amorphous InGaZnO4 of low density (5.53 g/cm³), O atom (bonded to 1 In, 1 Ga and 2 Zn; 2.87 Å from the defect) at interstitial H (charge -1; as a hydroxyl; nearest metals Zn at 2.3 Å, Zn at 2.4 Å, Ga at 3.0 Å, In at 3.0 Å and Zn at 3.0 Å) | LAK on r²SCAN geometries (remark: such values missed their lab check; a learned potential made the glass; metals trap two of the electrons, and in HSE06 such forms are almost never as stable as charge +1; includes a lasting rearrangement of the glass) | ¹⁷O quadrupole coupling C_Q (eQV_zz/h): -1.49 MHz